Computed values

[MS-PBEl] tetragonal La5Zn2Sn in I4/mcm, neutral vacancy on the La sublattice (14-fold site), 32 atoms/cell: density of states within about 0.4 eV of the Fermi level = 1.211 states/eV per atom
[r²SCAN+rVV10] trigonal Hf6ZrNbN8 in P3m1, C substitutional on N (site 7 of 8), doped with 12.5% carbon: density of states within about 0.4 eV of the Fermi level = 0.242 states/eV per atom